Simulation summary

Calculations on INi2P (space group P-6m2) with GGA-PBE yield a density of 6.693 g/cm³, a mean distance to the nearest neighbour of 2.451 Å, a lattice constant a of 3.549 Å, a lattice constant c of 6.260 Å and a mean distance from the Ni site to its 4 nearest neighbours of 2.339 Å.
Experimentally, NaI (Fm-3m) has a density of 3.67 g/cm³ and a = 6.46 Å (300 K). With GGA-PBEsol, we obtain for rock-salt sodium iodide a density of 3.783 g/cm³, a mean distance to the nearest neighbour of 3.204 Å, a lattice constant a of 6.408 Å and a mean distance from the I site to its 6 nearest neighbours of 3.204 Å.
As measured, PbTiO3 (macedonite, tetragonal, P4mm) has a density of 7.82 g/cm³ (natural mineral). With GGA-PBE, we obtain for lead titanium oxide (space group Amm2) a density of 7.755 g/cm³, a mean distance to the nearest neighbour of 1.985 Å, a lattice constant a of 3.909 Å, a lattice constant b of 5.686 Å, a lattice constant c of 5.839 Å and a mean distance from the Ti site to its 6 nearest neighbours of 2.027 Å.
With GGA-PBE, we obtain for AsInPSb (space group Pmm2) a density of 5.773 g/cm³, a mean distance to the nearest neighbour of 2.673 Å, a lattice constant a of 4.114 Å, a lattice constant b of 5.482 Å, a lattice constant c of 4.368 Å and a mean distance from the Sb site to its 4 nearest neighbours of 2.731 Å.
Experiment gives PbS (cubic, Fm-3m) a density of 7.6 g/cm³ (298 K). With GGA-PBE, we obtain for PbS (space group P63mc) a density of 6.042 g/cm³, a mean distance to the nearest neighbour of 2.897 Å, a lattice constant a of 5.018 Å, a lattice constant c of 6.031 Å and a mean distance from the Pb site to its 4 nearest neighbours of 2.924 Å.
Calculations on Li5TaO5 (lithium tantalum oxide) (space group C2/m) with GGA-PBE yield a density of 4.486 g/cm³, a mean distance to the nearest neighbour of 1.974 Å, a lattice constant a of 9.820 Å, a lattice constant b of 4.024 Å, a lattice constant c of 5.847 Å and a β of the conventional cell of 108.7 °.
Calculations on AgNiSn (space group I4/mmm) with GGA-PBEsol yield a density of 9.603 g/cm³, a mean distance to the nearest neighbour of 2.596 Å, a lattice constant a of 3.785 Å, a lattice constant c of 13.77 Å and a mean distance from the Ni site to its 9 nearest neighbours of 2.690 Å.
With GGA-PBEsol, we obtain for C2SiZr (space group P6_3mc) a density of 4.531 g/cm³, a mean distance to the nearest neighbour of 1.971 Å, a lattice constant a of 3.286 Å and a mean distance from the Zr site to its 4 nearest neighbours of 2.143 Å.
With GGA-PBEsol, we obtain for Ru2Rh (space group P-3m1) a density of 12.62 g/cm³, a mean distance to the nearest neighbour of 2.622 Å, a lattice constant a of 2.690 Å, a lattice constant c of 12.81 Å and a mean distance from the Rh site to its 12 nearest neighbours of 2.680 Å.
With GGA-PBEsol, we obtain for Li2CaSiO4 (space group P3121) a density of 2.857 g/cm³, a mean distance to the nearest neighbour of 1.801 Å, a lattice constant a of 4.932 Å, a lattice constant c of 12.09 Å and a mean distance from the Ca site to its 10 nearest neighbours of 2.583 Å.
With GGA-PBE, we obtain for Ru2Co3Ni5 (space group P-6m2) a density of 9.610 g/cm³, a mean distance to the nearest neighbour of 2.497 Å, a lattice constant a of 2.575 Å, a lattice constant c of 20.23 Å and a mean distance from the Ni site to its 12 nearest neighbours of 2.530 Å.
Calculations on GeSiO4 (space group Cmmm) with GGA-PBEsol yield a density of 5.286 g/cm³, a mean distance to the nearest neighbour of 1.809 Å, a lattice constant a of 6.063 Å, a lattice constant b of 6.130 Å, a lattice constant c of 2.785 Å and a mean distance from the Ge site to its 6 nearest neighbours of 1.881 Å.
With GGA-PBEsol, we obtain for Ni2ZnPb intermetallic (space group Fm-3m) a density of 11.43 g/cm³, a mean distance to the nearest neighbour of 2.640 Å, a lattice constant a of 6.096 Å and a mean distance from the Pb site to its 8 nearest neighbours of 2.640 Å.
With GGA-PBE, we obtain for VMoN2 (space group P-6m2) a density of 7.722 g/cm³, a mean distance to the nearest neighbour of 2.107 Å, a lattice constant a of 2.842 Å, a lattice constant c of 10.75 Å and a mean distance from the V site to its 6 nearest neighbours of 2.078 Å.
With r²SCAN, we obtain for HfSn2PtSe8 (hafnium tin platinum selenide) (space group C2/m) a density of 6.603 g/cm³, a mean distance to the nearest neighbour of 2.596 Å, a lattice constant a of 13.13 Å, a lattice constant b of 7.730 Å, a lattice constant c of 7.451 Å and a β of the conventional cell of 124.2 °.
With GGA-PBE, we obtain for LaLuAl2O6 (lanthanum lutetium aluminum oxide) (space group R32) a density of 7.184 g/cm³, a mean distance to the nearest neighbour of 1.997 Å, a lattice constant a of 5.351 Å, a lattice constant c of 12.97 Å and a mean distance from the Lu site to its 3 nearest neighbours of 2.247 Å.